First-principles data

At the r2SCAN shifted to the HSE06 gap level, K2Li2PaS4 [C2/m] shows a n at 589 nm along the indicatrix axis 6° from the crystallographic c axis of 2.02, a refractive index (589 nm, nearly ⊥ bc plane) of 2.11 and a refractive index nb at 589 nm of 2.13.

According to r2SCAN+rVV10 shifted to the HSE06 gap, C12H15ClO3 [P-1] has a n at 589 nm along the indicatrix axis 34° from the crystallographic c axis of 1.59, a refractive index for 589 nm light polarised at an angle of 27° to the b-axis of 1.80 and a refractive index at 589 nm for light polarized at 52° to a of 1.98.

At the r2SCAN+rVV10 shifted to the HSE06 gap level, C12H12O3S [P-1] shows a refractive index at 589 nm for light polarized at 6° to a of 1.60, a n at 589 nm along the indicatrix axis 49° from the crystallographic c axis of 1.88 and a n at 589 nm along the indicatrix axis 41° from the crystallographic c axis of 1.97.

According to r2SCAN+rVV10 shifted to the HSE06 gap, C10H8N2O3S [P-1] has a refractive index for 589 nm light polarised at an angle of 22° to the b-axis of 1.58, a refractive index at 589 nm for light polarized at 13° to a of 1.93 and a n at 589 nm along the indicatrix axis 14° from the crystallographic c axis of 2.22.

According to r2SCAN+rVV10 shifted to the HSE06 gap, Cs3GeS3 [C2/m] has a refractive index at 589 nm for light polarized at 27° to a of 2.08, a refractive index nb at 589 nm of 2.09 and a n at 589 nm along the indicatrix axis 52° from the crystallographic c axis of 2.11.

At the r2SCAN+rVV10 shifted to the HSE06 gap level, C3H3O2Br [Cmc21] shows a RI at 589 nm (along a) of 1.58, a refractive index nb at 589 nm of 1.85 and a c-axis refractive index at 589 nm of 2.21.

At the r2SCAN shifted to the HSE06 gap level, CuCoSiS4 [Imma] shows a RI at 589 nm (along a) of 4.20, a refractive index nb at 589 nm of 4.21 and a c-axis refractive index at 589 nm of 3.97.

At the r2SCAN+U shifted to the HSE06 gap level, Li2TlCoO4 [I-42m] shows an ordinary refractive index at 589 nm of 2.35 and a c-axis refractive index at 589 nm of 2.23.

At the r2SCAN+rVV10 shifted to the HSE06 gap level, C20H34N6NiO4 [P-1] shows a refractive index at 589 nm for light polarized at 31° to a of 1.59, a refractive index for 589 nm light polarised at an angle of 27° to the b-axis of 1.73 and a n at 589 nm along the indicatrix axis 35° from the crystallographic c axis of 1.74.

At the r2SCAN+rVV10 shifted to the HSE06 gap level, C8H6O5Zn [C2/c] shows a c-axis refractive index at 589 nm of 1.60, a refractive index nb at 589 nm of 1.88 and a refractive index at 589 nm normal to the bc plane of 2.01.

At the r2SCAN+rVV10 shifted to the HSE06 gap level, FrLaZnSe3 [Cmcm] shows a RI at 589 nm (along a) of 2.44, a refractive index nb at 589 nm of 2.31 and a c-axis refractive index at 589 nm of 2.45.

At the r2SCAN shifted to the HSE06 gap level, Ca3SiAs4 [Pnma] shows a RI at 589 nm (along a) of 5.10, a refractive index nb at 589 nm of 5.06 and a c-axis refractive index at 589 nm of 4.34.